First-principles data

Within r²SCAN, orthorhombic Pd6Ag2Au [Fmmm, orthorhombic] is found to have a ħω_p (intraband, unscreened) of 5.39 eV, a smallest principal Drude plasma energy ħω_p of 5.03 eV, a lowest bulk plasmon energy of 22.51 eV, a −ε′/ε″ (633 nm) of 0.61, an absorptance averaged over the solar spectrum in the opaque limit of 32 % and a light transmittance τ_v of a 10 nm layer of 27 %.
Within r2SCAN+rVV10, monoclinic C16H14Br2N2 [P21/c, monoclinic] is found to have a theoretical minimum direct band gap of 3.27 eV.
triclinic Ca2La3NpN6 [P-1, triclinic] was studied in r²SCAN, where its mean net atomic charge of Ca from Bader analysis equals 1.47 e, its mean net atomic charge of La from Bader analysis equals 1.77 e, its mean net atomic charge of Np from Bader analysis equals 2.19 e and its mean net atomic charge of N from Bader analysis equals -1.74 e.
Within r2SCAN+rVV10, monoclinic Rb2U2ZrSe6 [C2/m, monoclinic] is found to have a Zr–Se nearest-neighbor distance of 2.74 Å, a U–Se nearest-neighbor distance of 2.91 Å and a Rb–Se nearest-neighbor distance of 3.39 Å.
orthorhombic Ac2MnFeO6 [Cmmm, orthorhombic] was studied in r2SCAN+U, where its effective mass of electrons along the crystallographic c axis equals 0.64 m₀, its electron effective mass along the a axis equals 1.9 m₀ and its b-axis electron effective mass equals 2.3 m₀.
Within r2SCAN+U, monoclinic Sr3ZnCoO6 [C2/c, monoclinic] is found to have a theoretical minimum direct band gap of 1.74 eV.
Within r²SCAN, orthorhombic Ag5Au6Bi [Immm, orthorhombic] is found to have a reflectance at 450 nm of 57 %, a reflectance at 550 nm of 71 %, a reflectance at 633 nm of 77 % and a reflectance at 650 nm of 77 %.
Within r2SCAN + spin-orbit coupling, C7H16AgB11N4 [P-1] is found to have an E_g (r2SCAN+SOC) of 4.59 eV.